First-principles data

crystal & case & method & remark & E_des of the etch product [eV] \\
\hline
fluorinated α-Al2O3(0001), θ(F) = 15.3 nm⁻² & reaction Al(HCOO)2* + F* → Al vacancy + AlF(HCOO)2(g) at a top Al atom (originally bonded to 3 O and 3 F), in-plane supercell area: 1.37 nm2 & HSE06-D3(BJ)//r2SCAN+rVV10 & not checked against measurements & 3.22 \\
(100) facet of HfF4 & reaction Hf(CH3)* + 3 F* → Hf vacancy + HfF3(CH3)(g) at a top Hf atom (originally bonded to 6 F), in-plane supercell area: 1.52 nm2 & ωB97M-V//r2SCAN+rVV10 & not checked against measurements & 3.63 \\
fluorinated monoclinic HfO2(-111), with 18.3 F per nm² & reaction Hf(acnac)2* + 2 F* → Hf vacancy + HfF2(acnac)2(g) (acnac = 4-iminopent-2-en-2-olate) at a top Hf atom (originally bonded to already come out onto the surface, 6.3 Å from its site, and has 6 F), in a rebuilt form of the surface, 1.31 nm² cell & r2SCAN+rVV10 & not checked against measurements; the surface has many rebuilt forms, and lower ones may exist; the surface is metastable, as it has a lower form & 4.26 \\
(100) facet of HfF4 & reaction Hf(HCOO)4* → Hf vacancy + Hf(HCOO)4(g) at a top Hf atom (originally bonded to 6 F), in-plane supercell area: 1.52 nm2 & ωB97M-V//r2SCAN+rVV10 & not checked against measurements; a state may be metastable & 5.07 \\
(010) facet of YF3 & reaction Y* + 3 F* → Y vacancy + YF3(g) at a top Y atom (originally bonded to 8 F), in-plane supercell area: 1.66 nm2 & HSE06-D3(BJ)//r2SCAN+rVV10 & not checked against measurements & 5.97 \\
α-AlF3, (11-20) surface & reaction Al(py)* + 3 F* → Al vacancy + AlF3(py)(g) (py = pyridine) at a top Al atom (originally bonded to 5 F), in-plane supercell area: 1.39 nm2 & RPBE//r2SCAN+rVV10 & not checked against measurements & 1.72 \\
ZnCl2(100) (δ polymorph) & reaction Zn(NMe2)2* → Zn vacancy + Zn(NMe2)2(g) at a top Zn atom (originally bonded to 4 Cl), in-plane supercell area: 1.82 nm2 & HSE06-D3(BJ)//r2SCAN+rVV10 & not checked against measurements & 3.61 \\
fluorinated anatase TiO2(101) surface bearing 10.3 F per nm² & reaction Ti(hfac)3* + F* → Ti vacancy + TiF(hfac)3(g) at a top Ti atom (originally bonded to 4 O and 2 F), in-plane supercell area: 1.16 nm2 & RPBE//r2SCAN+rVV10 & not checked against measurements; a state may be metastable; crowded by its periodic images; the last uptake includes an O atom's return to its site & -1.29 \\
(10-14) facet of MgCl2 & reaction Mg(OiPr)2* → Mg vacancy + Mg(OiPr)2(g) at a top Mg atom (originally bonded to 5 Cl), in-plane supercell area: 1.56 nm2 & rev-vdW-DF2//r2SCAN+rVV10 & not checked against measurements & 4.03 \\
GaF3(01-12), fivefold site & reaction Ga(NMe2)3* → Ga vacancy + Ga(NMe2)3(g) at a top Ga atom (originally bonded to 5 F), in-plane supercell area: 2.01 nm2 & rev-vdW-DF2//r2SCAN+rVV10 & not checked against measurements; a state may be metastable & 4.38 \\
bare (010) face of beta-phase Ga2O3 & reaction Ga(tfac)3* + 3 H* (on O) → Ga vacancy holding 3 H + Ga(tfac)3(g) (tfac = trifluoroacetylacetonate) at a top Ga atom (originally bonded to 3 O), in-plane supercell area: 1.37 nm2 & r2SCAN+rVV10 & not checked against measurements; a state may be metastable; crowded by its periodic images; the surface is metastable, as it has a lower form & 4.25 \\
fluorinated wurtzite ZnO(10-10), with 11.9 F per nm² & reaction Zn(CH3)2* → Zn vacancy + Zn(CH3)2(g) at a top Zn atom (originally bonded to 4 F and 1 O), 1.34 nm² cell & r2SCAN+rVV10 & not checked against measurements; a state may be metastable; the surface is metastable, as it has a lower form & 1.16 \\
(10-14) facet of NiCl2 & reaction Ni(en)* + 2 Cl* → Ni vacancy + NiCl2(en)(g) (en = ethylenediamine) at a top Ni atom (originally bonded to 5 Cl), in-plane supercell area: 1.44 nm2 & rev-vdW-DF2//r2SCAN+rVV10 & not checked against measurements & 2.85 \\
ScF3(100), fivefold site & reaction Sc(OCH3)* + 2 F* → Sc vacancy + ScF2(OCH3)(g) at a top Sc atom (originally bonded to 5 F), in-plane supercell area: 1.62 nm2 & HSE06-D3(BJ)//r2SCAN+rVV10 & not checked against measurements; the vacancy's form may be peculiar to r2SCAN+rVV10 & 5.88 \\
(110) facet of ZnF2 & reaction Zn(CO)2* + 2 F* → Zn vacancy + ZnF2(CO)2(g) at a top Zn atom (originally bonded to 5 F), in-plane supercell area: 1.65 nm2 & r2SCAN+rVV10 & not checked against measurements; a state may be metastable & 3.22 \\
β-ZrF4 (-111) surface & reaction ZrBr3* + F* → Zr vacancy + ZrFBr3(g) at a top Zr atom (originally bonded to 6 F), in-plane supercell area: 1.80 nm2 & RPBE//r2SCAN+rVV10 & not checked against measurements; a state may be metastable & -0.67 \\
(10-14) facet of CoCl2 & reaction Co(CO)* + 2 Cl* → Co vacancy + CoCl2(CO)(g) at a top Co atom (originally bonded to 5 Cl), in-plane supercell area: 1.49 nm2 & ωB97M-V//r2SCAN+rVV10 & not checked against measurements; another spin state is close in energy & 3.63 \\
(100) facet of LiF & reaction Li(Me2amd)* → Li vacancy + Li(Me2amd)(g) (Me2amd = N,N'-dimethylacetamidinate) at a top Li atom (originally bonded to 5 F), in-plane supercell area: 1.18 nm2 & r2SCAN+rVV10 & not checked against measurements & 2.40 \\
clean bixbyite In2O3(111) & reaction InCl3(CH3CN)2* + 3 H* (on O) → In vacancy holding 3 H + InCl3(CH3CN)2(g) at a top In atom (originally bonded to 5 O), in-plane supercell area: 1.78 nm2 & RPBE//r2SCAN+rVV10 & not checked against measurements; a state may be metastable & 0.78 \\
(001) facet of SnF4 & reaction Sn(CH3)* + 3 F* → Sn vacancy + SnF3(CH3)(g) at a top Sn atom (originally bonded to 6 F), in-plane supercell area: 1.65 nm2 & rev-vdW-DF2//r2SCAN+rVV10 & not checked against measurements & 3.46 \\
clean CoO(100) slab & reaction Co(hfac)2* + 2 H* (on O) → Co vacancy holding 2 H + Co(hfac)2(g) at a top Co atom (originally bonded to 5 O), in-plane supercell area: 1.42 nm2 & HSE06-D3(BJ)//r2SCAN+rVV10 & not checked against measurements; a structure isn't fully relaxed; another spin state is close in energy; crowded by its periodic images & 2.61 \\
amorphous AlOF (a-AlOF) & reaction Al* + 3 F* → Al vacancy + AlF3(g) at a top Al atom (originally bonded to 4 F and 2 O), surface: rebuilt, cell area: 1.39 nm² & rev-vdW-DF2//r2SCAN+rVV10 & not checked against measurements; one site of one small amorphous model & 4.67 \\
bare MgO(100) & reaction Mg(acac)2* + 2 H* (on O) → Mg vacancy holding 2 H + Mg(acac)2(g) at a top Mg atom (originally bonded to 5 O), 1.41 nm² cell & HSE06-D3(BJ)//r2SCAN+rVV10 & not checked against measurements; a state may be metastable; crowded by its periodic images & 3.12 \\
fluorinated m-ZrO2(-111), F areal density 18.0 × 10¹⁴ cm⁻² & reaction Zr(NH3)2* + 4 F* → Zr vacancy + ZrF4(NH3)2(g) at a top Zr atom (originally bonded to already come out onto the surface, 6.4 Å from its site, and has 6 F), surface: rebuilt, cell area: 1.33 nm² & ωB97M-V//r2SCAN+rVV10 & not checked against measurements; includes a rearrangement of the surface; the surface has many rebuilt forms, and lower ones may exist; the surface is metastable, as it has a lower form & 3.57 \\
(110) facet of MgF2 & reaction Mg(CH3)2* → Mg vacancy + Mg(CH3)2(g) at a top Mg atom (originally bonded to 5 F), in-plane supercell area: 1.58 nm2 & ωB97M-V//r2SCAN+rVV10 & not checked against measurements & 3.04 \\